| Formula | Symmetry | Case | Functional | Remark | Result |
|---|---|---|---|---|---|
| Pt₂Si | I4/mmm, No. 139 | - | r²SCAN | not checked against measurements | Fermi surface area summed over both spins 28.3 Å⁻²; mean Fermi velocity 12.2 ×10⁵ m/s; density of states at the Fermi level 0.235 states/(eV atom) |
| scission of CH₃CH₂CHCH* into CH₃CHCHCH* and H* on the (011) face of PtSi terminated by Si (axes b < a < c) | - | - | harmonic transition-state theory on r2SCAN+rVV10//rev-vdW-DF2 | the same calculation in rev-vdW-DF2 missed its lab check on barriers | log10 of the forward rate constant in s⁻¹ (200 °C) 6.4; log10 of the forward rate constant in s⁻¹ (300 °C) 7.5; log10 of the forward rate constant in s⁻¹ (400 °C) 8.2; log10 of the backward rate constant in s⁻¹ (300 °C, per site at unit coverages) -0.3 |
| HfO₂/SiO₂ bilayer on (001)-oriented Si₀.₇₅Ge₀.₂₅ epitaxially strained to the Si lattice | - | mean line of the regular Si atoms inside the amorphous SiO2 on the channel's upper face in a stack | HSE06 ΔSCF | one small model of the interface; the alloy is an ordered stand-in; the frozen core made Si's shifts 12% too large in test molecules; includes this model's interface dipole | core-level Si 2p binding-energy shift (relative to the mean line inside the Si0.75Ge0.25) 3.74 eV |
| WSi2 | I4/mmm | free-standing 0.45 nm thick (110) film, 2 atomic layers, 300 K, current along [1-1-1] | r²SCAN | not checked against measurements | ballistic conductance per width (Fermi level shifted by -0.2 eV) 4.73 G₀/nm; ballistic conductance per width (Fermi level shifted by -0.1 eV) 4.75 G₀/nm; ballistic conductance per width (Fermi level shifted by +0.1 eV) 4.99 G₀/nm; ballistic conductance per width (Fermi level shifted by +0.2 eV) 4.74 G₀/nm |
| CF₃(ads) → CF₂(ads) + F(ads) on the Rh(111) surface | - | - | harmonic transition-state theory on optB88-vdW//rev-vdW-DF2 | the same calculation in rev-vdW-DF2 missed its lab check on barriers | log10 of the forward rate constant in s⁻¹ (200 °C) 9.3; log10 of the forward rate constant in s⁻¹ (300 °C) 9.9; log10 of the forward rate constant in s⁻¹ (400 °C) 10.4; log10 of the backward rate constant in s⁻¹ (300 °C, per site at unit coverages) 8.8 |
| amorphous In-Ga-Zn oxide (In:Ga:Zn = 5:1:6) | - | O atom (neighbours Zn at 1.96 Å (which has 4 O), Zn at 1.99 Å (4 O), In at 2.05 Å (5 O); 3.53 Å from the defect) at an O vacancy (charge 0; the missing O was bonded to 2 In and 1 Ga; nearest metals Ga at 1.5 Å, In at 1.8 Å, Zn at 3.2 Å, In at 3.3 Å and Zn at 3.4 Å), 1 eV broadening, energy scale calibrated to ZnO's measured peak | LAK with a full core hole on r2SCAN geometries | not checked against measurements; a learned potential made the glass; includes a lasting rearrangement of the glass | peak cross-section of the O K-edge absorption (1st of 4 peaks) 0.95 Mb; peak cross-section of the O K-edge absorption (2nd of 4 peaks) 0.79 Mb; peak cross-section of the O K-edge absorption (3rd of 4 peaks) 0.49 Mb; peak cross-section of the O K-edge absorption (4th of 4 peaks) 0.46 Mb |
| B1 MgO | - | point defect Bᵢ, +3 charge state, 1 × 10²⁰ defects per cm³, excluding phonon scattering by free carriers | r2SCAN + T-matrix and Boltzmann transport | this method missed its lab check on dopants that give free carriers; the defect's scattering is probably a little low | reduction of the lattice thermal conductivity at 300 K 34 %; added thermal resistivity at 300 K 9.5 m K/kW |
| amorphous In-Ga-Zn-O (In:Ga:Zn = 1:1:2) | - | Zn atom (neighbours O at 1.89, 2.04 and 2.09 Å; nearest metal Zn at 2.56 Å; 2.07 Å from the defect) at an O vacancy (charge +1; the missing O was bonded to 1 In, 1 Ga and 2 Zn; nearest metals Zn at 1.8 Å, Zn at 2.1 Å, In at 2.1 Å, Ga at 2.4 Å and Zn at 3.5 Å) | LAK on r2SCAN geometries | not checked against measurements; a learned potential made the glass; it may ionize in a larger cell; the isotropic part lacks core polarization; this form is never the stable one in HSE06 | isotropic ⁶⁷Zn hyperfine coupling 203 MHz; principal ⁶⁷Zn hyperfine value (smallest in size) 191 MHz; principal ⁶⁷Zn hyperfine value (middle in size) 194 MHz; principal ⁶⁷Zn hyperfine value (largest in size) 223 MHz |
| amorphous InGaZnO₄ quenched at 270 K/ps | - | In atom (bonded to 5 O; to 6 O without the defect; 2.97 Å from the defect) at an O vacancy (charge +2; the missing O was bonded to 2 In, 1 Ga and 1 Zn; nearest metals In at 2.3 Å, Zn at 2.5 Å, In at 3.0 Å, Ga at 3.3 Å and Ga at 3.4 Å) | LAK on r2SCAN geometries | such values missed their lab check, which had only other elements; a learned potential made the glass; includes a lasting rearrangement of the glass | quadrupole coupling C_Q of ¹¹⁵In -133 MHz |
| α-quartz SiO₂ | - | point defect N_O, most favourable atomic arrangement for each defect charge | HSE | the supercell may bias an open shell's anisotropy; not checked against measurements | lowest principal value of the elastic dipole (positive if it expands the crystal) (charge +1, Fermi level at the valence band top) -0.8 eV; middle principal value of the elastic dipole (positive if it expands the crystal) (charge +1, Fermi level at the valence band top) 1.2 eV; highest principal value of the elastic dipole (positive if it expands the crystal) (charge +1, Fermi level at the valence band top) 1.8 eV |
| Si₀.₅Ge₀.₅(100) with OH on each dimer's Si and H on its Ge, on alternate sides of the row, with adsorbed ZrCl₄ | - | intact molecule, surface coverage 0.82 nm^-2 | rev-vdW-DF2//r2SCAN+rVV10 | not checked against measurements; one random arrangement of the alloy | adsorption energy (negative if bound) -1.06 eV |
| the gas-phase dissociative electron attachment e⁻ + IrF(NH2) → IrF⁻ + NH2 | - | - | ωB97M-V//ωB97X-D3(BJ) | not checked against measurements; a ground state's spin is unsure | thermochemical threshold energy at 0 K 2.01 eV |
| transformation of H₂O₂ plus GeHF₂(GeH₃) into H₂O plus GeHF₂(OGeH₃) under aqueous conditions | - | purely implicit solvation in pure water, undissociated molecules at 1 M | LC-ωPBE-D3(BJ)/SMD//B3LYP-D4 | checked against only a few measurements | Gibbs energy of reaction at 25 °C -366.9 kJ/mol |
| a-WO₃ with 4.1 OH/nm² (W native oxide model) | - | reaction RuCp2 → Ru(C5H5)* + C5H5* (RuCp2 = bis(cyclopentadienyl)ruthenium), cell footprint 1.46 nm², gas pressure set to 10 Pa | transition-state theory on rev-vdW-DF2//r2SCAN+rVV10 | this method missed its lab check on sticking probabilities; an upper limit; from a constrained structure, not a true saddle; one patch of a glass that a learned potential made; with estimated vibrations | log10 of the rate constant of the reaction from the adsorbed state in s⁻¹ (250 °C) -21.4 |
| aqueous Ga-P scission with HBr as the etching species (Ga(OH)₂(H₂O)-PH₂ cluster for GaP) | - | via initial addition of the incoming ligand to the metal, 1 M etchant as a preformed complex, 3 added explicit waters | DLPNO-CCSD(T)/CBS//B3LYP-D4 plus ωB97M-V/SMD solvation | this method missed its lab check; in ωB97M-V/SMD it lies below a neighboring minimum, so is no barrier from that side; includes the metal's uptake of water; the metal may hold too few waters | Gibbs energy of the third transition state relative to the separated reactants (Ga-P breaks, 25 °C) -27.5 kJ/mol |
| atomic H coadsorbed with 9.8 preadsorbed CH per nm² on Ru(0001) | - | lateral cell area: 1.02 nm² | rev-vdW-DF2 | this method missed its lab check on clean surfaces | formation energy (against H2(g)) -0.51 eV; change in adsorption energy from the clean surface (positive if weaker) 0.11 eV |